Simulation summary

According to DFT-r2SCAN, Ga<sub>2</sub>AuAgSc<sub>4</sub> (#166) has a nearest neighbours (Sc–Au) of 2.89 Å, a nearest neighbours (Sc–Ga) of 2.89 Å and a nearest neighbours (Sc–Ag) of 2.94 Å.

According to r2SCAN+U, AgCu2SiF8 (P-1) has a nearest neighbours (Si–F) of 1.69 Å, a nearest neighbours (Cu–F) of 1.96 Å and a nearest neighbours (Ag–F) of 2.29 Å.